Calculations on a (010) slab of ordered Sn0.4Ge0.6Se0.8Te0.2 (Cm, No. 8) (thickness t = 8.2 Å) with DFT-HSE06 yield a mean distance to the nearest neighbour of 2.601 Å, a distance between the film's outermost nuclei of 6.568 Å and a shortest distance between two atoms of 2.399 Å.